Simulation summary

RPBE//rev-vdW-DF2 predicts that the reaction 5/3 AlH3(N(CH3)3)(g) + MoCl5(g) → Mo(s) + 5/3 AlCl3(g) + 5/3 N(CH3)3(g) + 5/2 H2(g) (remark: this method missed its lab check, putting depositions too far uphill) has an electronic reaction energy of -4.67 eV, a reaction free energy with each gas at 1 bar (200 °C) of -6.64 eV, a reaction free energy with each gas at 1 bar (300 °C) of -7.03 eV and a reaction free energy with each gas at 1 bar (400 °C) of -7.41 eV.
CCSD(T)//ωB97X-D3(BJ) predicts that the gas-phase dissociative electron attachment e⁻ + ZnH(OEt) → Zn(OEt) + H⁻ (remark: not checked against measurements) has a thermochemical threshold energy at 0 K of 2.75 eV.
PBEsol on r2SCAN+rVV10 geometries predicts that rutile-type TiO<sub>2</sub> with 2 Ga and 1 W substituted on the Ti sublattice per 8-formula-unit cell (minimum-energy configuration among those examined, no residual stress, sp. gr. C2, rutile parent-cell axes (a ≤ b)) (remark: not checked against measurements) has a mean Born effective charge of Ti along a of 5.70 e, a mean Born effective charge of Ti along b of 5.70 e, a mean Born effective charge of Ti along c of 6.68 e, a mean Born effective charge of W along a of 7.56 e, a mean Born effective charge of W along b of 7.56 e and a mean Born effective charge of W along c of 9.15 e.
r2SCAN+rVV10 predicts that a free-standing (101) film of 5 cation layers cut from monoclinic (P21/c) ZrO2 (bare) (remark: not checked against measurements) has a mean cation Bader charge in cation layer 1 (counted from the surface, mean of both faces) of 2.57 e, a mean cation Bader charge in cation layer 2 (counted from the surface, mean of both faces) of 2.66 e and a mean cation Bader charge in cation layer 3 (counted from the surface, mean of both faces) of 2.66 e.
r2SCAN-D4//ωB97X-D3(BJ) predicts that the gas-phase dissociative ionization e⁻ + GeH(NH2)2 → Ge(NH2)2 + H⁺ + 2 e⁻ (remark: not checked against measurements) has a thermochemical threshold energy at 0 K of 14.91 eV.
GGA-PBEsol predicts that diffusion of the Nb<sub>Rh</sub>-Va<sub>Rh</sub> complex in Rh (path: the lowest for long-range travel) (remark: a rival form or path lies close; this method missed its lab check) has a migration volume (positive if pressure raises the barrier) of 2.8 Å³, a slope of the migration barrier with tensile biaxial strain in the (111) plane (minimum over orientations) of -99 meV/%, a slope of the migration barrier with tensile biaxial strain in the (111) plane (maximum over orientations) of -55 meV/%, a slope of the migration barrier with tensile strain under uniaxial stress along [100] (minimum over orientations) of -141 meV/% and a slope of the migration barrier with tensile strain under uniaxial stress along [100] (maximum over orientations) of 55 meV/%.
GGA-PBEsol predicts that Ce-doped t-ZrO<sub>2</sub> (P42/nmc, 6.25% Ce on cation sites) (in-plane cell vectors of the polar phase's (001) plane scaled by -1% biaxial strain, own orientation of lowest energy, one special quasi-random Zr<sub>30</sub>Ce<sub>2</sub>O<sub>64</sub> cell) (remark: the same calculation in r2SCAN+rVV10 missed its lab check) has a mean static permittivity (at fixed strain) of 46.5, a static permittivity normal to the film (at fixed strain, with its fourfold axis in the film's plane) of 61.1, a lowest principal static permittivity (at fixed strain) of 20.9, a middle principal static permittivity (at fixed strain) of 57.5 and a highest principal static permittivity (at fixed strain) of 61.1.
r2SCAN+rVV10 gives the band of the O-H stretch of hydrogen-bonded OH bonded to Si (the 2nd highest in wavenumber of 3 such; one mode per cell) at the reacting site after the step O-H* + Si(nPr)(OMe)3 → O-Si(nPr)(OMe)2* + MeOH on Q³ α-cristobalite SiO<sub>2</sub>(101) surface (4.9 SiOH nm⁻²) (cell covering 1.6 square nanometres) (remark: such values missed their lab check in r2SCAN+rVV10; the product may have lower forms; rough for a hydrogen-bonded group) an anharmonic wavenumber (Morse estimate) of 3314 cm-1.
transition-state theory on rev-vdW-DF2//r2SCAN+rVV10 (no better than guessing on published processes) predicts that the initial uptake of (cyclopentadienyl)tris(dimethylamido)hafnium after the inhibitor 2,2,6,6-tetramethyl-3,5-heptanedione (enol) (100 Pa; a layer with a one-molecule gap in each cell wherever it stays) on bare Ru(0001) surface relative to amorphous HfO<sub>2</sub> with 6.7 OH nm⁻² (partial pressure of the precursor: 10 Pa) (remark: this method missed its lab check on sticking probabilities; first steps on ideal surfaces, not a film's selectivity; one patch of a glass that a learned potential made; this approach missed its lab check on selectivity; uptake on Ru(0001) is rough) has a log10 of the uptake rate on Ru(0001) over that on HfO2 (150 °C) of 2.4.
r2SCAN+rVV10 predicts that a Si dangling bond (backed by three Si, a centre of the Pb family) near the interface of SiO<sub>2</sub>/Si(110) interface (0.8 Å into the Si from interface 2, total charge 0, reaction: Si• + H2 → Si-H + H) (remark: one path at one site in one model; the released atom ends up bonded, not free; the same calculation in HSE06 missed its lab check) has an energy of the initial state relative to the neutral dangling bond alone and H2 in the gas of 0.05 eV, an energy of the transition state relative to the neutral dangling bond alone and H2 in the gas of 1.05 eV, an energy of the final state relative to the neutral dangling bond alone and H2 in the gas of 0.74 eV and a reaction energy from separated reactants to separated products of 1.31 eV.
PBE0-D3(BJ)//ωB97X-D3(BJ) predicts that the gas-phase electron-impact dissociative ionization e + BOCl<sub>2</sub> → BOCl⁺ + Cl + 2e (remark: not checked against measurements) has a thermochemical threshold energy at 0 K of 13.54 eV.
HSE gives Si on Hf's site in HfZrO4 (Pc) (polar orthorhombic phase, Hf and Zr in alternate (001) planes, charge -1, spin 1/2, about C1 symmetry, nucleus: Hf with 7 O at 2.11 to 2.26 Å, 3.28 Å from the atom with the most spin) a net spin on the atom (in its Voronoi cell) of 0.007 electrons and a net d spin on the atom (in its PAW sphere) of 0.007 electrons.
ωB97M-V/SMD//B3LYP-D4 with 12 explicit outer waters and a learned potential's vibrations predicts that the aqueous conversion of [Co(C3H2O4)(H2O)4] (octahedral, quartet, ligand bound by 2 carboxyl O) to [Co(C3H2O4)(H2O)5] (octahedral, quartet, ligand bound by 1 carboxyl O) (balanced by liquid water; ligand, in any protonation state: malonate) (remark: not checked against measurements; unsure by about 10 kJ/mol) has a standard Gibbs energy change at 25 °C of 6.0 kJ/mol.
r²SCAN predicts that the Σ15 (5-12)[11-2] symmetric tilt grain boundary in fcc Au (remark: not checked against measurements) has a work of separation to the crystal's plain, relaxed faces of 1.77 J/m² and a work of cleaving the perfect crystal on the boundary's planes of 2.18 J/m².
GGA-PBEsol gives AlN (wurtzite), Sc content 8.33% of cation sites ((0001) film, -3% biaxial strain, Al<sub>44</sub>Sc<sub>4</sub>N<sub>48</sub> SQS cell, homogeneous polarization switching via the h-BN-like structure) (remark: the same calculation in r2SCAN+rVV10 missed its lab check; real films switch at far lower fields) an intrinsic coercive field from the path's steepest slope (forward) of 45.8 MV/cm and an intrinsic coercive field from the path's steepest slope (backward) of 45.8 MV/cm.
GGA-PBEsol predicts that Se transport along the Σ9 (221) symmetric [1-10]-tilt grain boundary in face-centered cubic Ag (remark: the same calculation in r2SCAN missed its lab check) has an activation energy including any defect formation (along [1-10]) of 0.66 eV, an activation energy including any defect formation (along [11-4]) of 1.07 eV, an activation energy in the easiest direction minus the bulk's of -0.81 eV and an activation energy in the easiest direction minus the bulk's, plus the segregation energy of -1.17 eV.